First-principles data

At the r2SCAN+D3(BJ) level, 1T-vanadium(IV) sulfide (-1.2% [112̄0] uniaxial strain) shows a volume of 17.2 Å³ per atom. According to MACE-MPA-0 (machine-learned potential), Ag2AuIn (P4/mmm) (on the lattice of Pd2AuIn) has a min. optical phonon freq. at Γ (imag. as negative) of 76.26 1/cm. At the GGA-PBEsol level, NbW₂ (Cmmm, No. 65) (cell parameters taken from W₂Mo) shows an intrinsic resistivity at 300 K of 3.4 uOhm cm. According to r²SCAN, Ra3SrSe4 (Cmmm) (remark: without LO-TO splitting) has a highest phonon wavenumber at q = 0 (without LO–TO splitting) of 143 1/cm. According to r²SCAN, Rb2I2Br3Cl (R3m) has a hole conductivity effective mass (directional harmonic mean) of 1.365 mₑ, a maximum zone-centre vibrational frequency of the computational cell of 226.0 1/cm and an energy relative to the composition-weighted average of RbIBr₂ and RbICl₂ in their R3̄m forms of 2.847 meV/atom. According to r²SCAN, Cd4ZnSTe4 (R3m) has a calculated density of 5.522 g/cm^3, an average nearest-neighbor distance ⟨dNN⟩ of 2.693 Å, an a-axis lattice constant of 4.474 Å, a unit-cell parameter c of 55.03 Å and an average distance from the Zn site to its 4 nearest neighbors of 2.691 Å. At the HSE level, Al₂LuSi₂ (P3̄m1, No. 164) shows a min. optical phonon freq. at Γ (imag. as negative) of 153.4 1/cm. At the LDA level, HgZn₂AsI₃ (Pm, No. 6) ((010)-plane biaxial strain: +2.4%) (remark: without LO-TO splitting) shows a highest phonon wavenumber at q = 0 (without LO–TO splitting) of 265 1/cm. At the r2SCAN+rVV10 level, Mo₃Ta₄ (P6/mmm, No. 191) shows a DOS within ~0.2 eV of EF of 0.881 states/eV per atom. According to MN12-SX, Al₃PAs₂ (Imm2, No. 44) (P = 8 GPa) has a theoretical Eg of 2.10 eV. According to GGA-PBEsol, MgZnCs₂I₂Br₄ (I4/mmm, No. 139) (remark: doubtful) has a ⟨ε∞⟩ of 4.384 and a directionally averaged long-wavelength refractive index of 2.094. According to PBEsol+SOC, TaFeF₆ (Fm3̄m, No. 225) has a DOS within ~0.2 eV of EF of 0.615 states/eV per atom, a maximum site-projected spin moment of 3.436 μ_B and a magnitude of the largest atomic orbital magnetic moment of 0.153 μ_B. According to AM05, CuKS (Cmcm, No. 63) has a theoretical Eg of 1.86 eV. According to GGA-PBEsol, Sr3PbO4 (Pm-3m) has a C44 of 47.48 GPa, a Hill-averaged Poisson ratio of 0.264, a polycrystalline longitudinal sound velocity of 5.064 km/s, a polycrystalline transverse sound velocity of 2.869 km/s and a Debye temperature derived from elastic moduli of 370.1 K. According to r²SCAN, Mg2SnGeN4 (Pmn21) (-0.5% uniaxial strain along [100]) has a theoretical smallest direct gap of 1.955 eV. According to HSE, Nb₂V₂CN₃ (P4mm, No. 99) has a volume of 9.7 Å³ per atom.